Computed values

LAK ΔSCF on r²SCAN geometries gives an O atom (neighbours Ga at 1.80 Å (which has 4 O), Zn at 1.91 Å (4 O), In at 2.18 Å (5 O)) in non-crystalline InGaZnO₄ (quenched structure 1, no defects) (remark: not checked against measurements; a learned potential made the glass) a ΔBE(O 1s) relative to the O mean in the defect-free film of 0.14 eV.